Calculated properties

[PBEsol] lanthanum lutetium oxide [P3m1], -0.75% uniaxial strain along [11-20]: strain energy = 0.059 meV per atom, uniaxial normal stress (compression negative) = -0.158 GPa
[GFN1-xTB (tight binding)] WMo₂S₂Se₄ [Cm], -3.6% biaxial strain in the (001) plane: strain energy = 19.67 meV per atom, mean in-plane stress (negative in compression) = -5.399 GPa
[r2SCAN] AuIn₂ [Fm3̄m], +1.8% shear strain between [001] and [110]: strain energy = 0.136 meV per atom, shear stress σs = 0.256 GPa
[PET-OMat-S (machine-learned potential)] Y₆Si₂PTe₃ [C2/m], +2% biaxial strain in the (001) plane: strain energy = 7.324 meV per atom, mean in-plane stress (negative in compression) = 2.133 GPa
[r2SCAN] α2-trititanium aluminide, +1% biaxial strain in the (11-20) plane, other dimensions held: strain energy = 2.898 meV per atom, mean in-plane stress (negative in compression) = 2.764 GPa
[r2SCAN] Mg₂AlBiO₆ [R3], +1.6% biaxial strain in the (0001) plane: strain energy = 5.588 meV per atom, mean in-plane stress (negative in compression) = 5.621 GPa
[MACE-MPA-0 (machine-learned potential)] Ag₆GeSO₈ [I4₁/amd], +1.5% shear strain between [100] and [001]: strain energy = 0.248 meV per atom, shear stress σs = 0.362 GPa
[SevenNet-l3i5 (machine-learned potential)] ordered Cd₂PdGa₀.₅Al₀.₅ [P6̄m2], +1.2% biaxial strain in the (0001) plane: strain energy = 2.495 meV per atom, mean in-plane stress (negative in compression) = 1.738 GPa
[PBEsol] Ba₂HgSbBi [Cmc2₁], -0.75% biaxial strain in the (001) plane: strain energy = 0.745 meV per atom, mean in-plane stress (negative in compression) = -0.407 GPa
[r2SCAN+D3(BJ)] C4H4GaI3N2 [P-1], +1.6% biaxial strain in the (001) plane: strain energy = 0.474 meV per atom, mean in-plane stress (negative in compression) = 0.214 GPa
[MACE-MPA-0 (machine-learned potential)] Sr₃Ta₂O₈ [R3̄m], +2% uniaxial strain along [1-100], other dimensions held: strain energy = 1.613 meV per atom, uniaxial normal stress (compression negative) = 1.553 GPa
[GFN1-xTB (tight binding)] Cu6Sn [R-3m], +2.25% biaxial strain in the (10-10) plane, other dimensions held: strain energy = 9.054 meV per atom, mean in-plane stress (negative in compression) = 4.103 GPa